Simulation summary

## CaF2 in Fm-3m
DFT (r2SCAN) results
net moment: 0.00 μB per atom

## Bi7GeRu16O48 in P-31m
DFT (r2SCAN) results
net moment: 0.00 μB per atom

## Er4PSe3 in Cmmm
DFT (r2SCAN) results
remark: 4f moments left out
net moment: 0.00 μB per atom

## C5N4 in R3c
r2SCAN+rVV10 results
net moment: 0.00 μB per atom

## naldrettite (Pd2Sb)
DFT (LDA) results
net moment: 0.00 μB per atom

## intermetallic MnIr3Al4 in Pmmm
DFT (r2SCAN) results
net moment: 0.35 μB per atom

## dysprosium thulium sulfide Dy2Tm3S6 in C2/m
DFT (r2SCAN) results
remark: 4f moments left out
net moment: 0.00 μB per atom

## Sc2BC2 in I4/mmm
optB86b-vdW results
net moment: 0.00 μB per atom

## lithium iron tantalum oxide Li7FeTa8O24 in P1
DFT (r2SCAN) results
net moment: 0.00 μB per atom

## lithium silver fluoride Li2AgF4 in P21/c
DFT (r2SCAN) results
remark: the magnetic order is undecided
net moment: 0.14 μB per atom

## Bi17Sc6O33(BO3) in P1
r2SCANh results
net moment: 0.00 μB per atom

## ruthenium oxide RuO4 in C2/c
r2SCAN+rVV10 results
net moment: 0.00 μB per atom

## copper ruthenium oxide CuRuO4 in Cmmm
r2SCAN+rVV10 results
net moment: 0.00 μB per atom

## titanium sulfide TiS3 in P21/m
optB86b-vdW results
net moment: 0.00 μB per atom

## PbO-type FeSe
r2SCAN+rVV10 results
net moment: 0.00 μB per atom

## thorium ruthenium telluride Th3RuTe2 in Cmcm
r2SCAN+rVV10 results
net moment: 0.04 μB per atom

## Ag16Hg7MnSn8Se8S24 in Cm
r2SCAN+rVV10 results
remark: the magnetic order is undecided
net moment: 0.08 μB per atom

## zinc-blende AlP
B3LYP results
net moment: 0.00 μB per atom

## tantalum palladium telluride Ta3Pd3Te14 in P21/m
r2SCAN+rVV10 results
net moment: 0.00 μB per atom

## TaTeS in P2/m
vdW-DF3-opt2 results
net moment: 0.00 μB per atom

## lanthanum gadolinium nickel oxide LaGd7Ni8O16 in P-1
hybrid DFT (HSE06) results
remark: the magnetic order is undecided
net moment: 0.22 μB per atom

## Ni2Pt3 in Cmmm
DFT (r2SCAN) results
net moment: 0.57 μB per atom

## Mg3Te2Se in Cc
hybrid DFT (HSE06) results
net moment: 0.00 μB per atom

## HfAsTe in Immm
r2SCAN+rVV10 results
net moment: 0.00 μB per atom